crystal & system & functional & remark & interfacial O–Ti contact density (O in the film, Ti in the electrode) [per nm²] & min. contact length (film O to electrode Ti) [Å] & ⟨d⟩ of O(film)–Ti(electrode) contacts [Å] & interfacial Hf–Ti contact density (Hf in the film, Ti in the electrode) [per nm²] & min. contact length (film Hf to electrode Ti) [Å] & ⟨d⟩ of Hf(film)–Ti(electrode) contacts [Å] \\
\hline
a shorted capacitor of polar (Pca21) Hf0.5Zr0.5O2 (001) between Ti-ended TiN(111) electrodes & 8 cation planes thick, ordered alloy, rock-salt TiN strained to fit the film, abrupt single-domain model, polarization counted from cubic fluorite, with Hf in place of all the outermost cations at its top interface, polarized away from the top interface, at the interface that the polarization points toward & r²SCAN+rVV10 & not checked against measurements; the film became distorted at an interface; the film reconstructed here & 22.7 & 2.09 & 2.19 & 12.6 & 2.86 & 3.27 \\